{"compound": "Y3CuSe6", "space_group": "P-1", "method": "GGA-PBEsol", "remark": "without LO-TO splitting", "top zone-centre optical mode [1/cm]": 269}
{"compound": "33R-SiC", "space_group": "R3m", "method": "r²SCAN", "me* [m_e]": 0.47, "experimental value": "SiC (α, P63mc): electron mass = 0.62 m_e (weighted average over directions)"}
{"compound": "TiMn2", "space_group": "Fd-3m", "system": "spins parallel", "method": "r²SCAN", "average DOS within approximately ±0.2 eV of the Fermi level [states/eV per atom]": 0.667, "spin polarisation near the Fermi level [%]": 78.22, "maximum local spin moment [Bohr magnetons]": 1.854}
{"compound": "LiAgSn2Te2F2", "space_group": "P-4m2", "method": "PET-MAD-S 1.6 (machine-learned potential)", "ΔEf [eV per atom]": -1.1}
{"compound": "CuInSi2O6", "space_group": "R3", "system": "-0.5% biaxial strain in the (0001) plane", "method": "HLE17", "computed E_gap [eV]": 1.0}
{"compound": "Ga2TeSe", "space_group": "P3m1", "system": "P3m1 order with 0% unlike pairs", "method": "MACE-MPA-0+D3(BJ) (machine-learned potential)", "volume [Å³/atom]": 27}
{"compound": "ordered Si0.75Ge0.25C", "space_group": "Amm2", "method": "HSE", "computed E_gap [eV]": 2.9}
{"compound": "ordered Zr0.75Ti0.25Pd3", "space_group": "P-3m1", "method": "HSE", "average DOS within approximately ±0.4 eV of the Fermi level [states/eV per atom]": 0.187}